Simulation summary

Compound & Symmetry & System & Functional & Calculated electronic band gap [eV] \\
\hline
ordered GaAs0.8Sb0.2 & R3m & +2.4% uniaxial strain along [0001], other dimensions held & LDA & 0.00 \\
Hf2ZrNbO8 & Amm2 & - & r²SCAN & 0.00 \\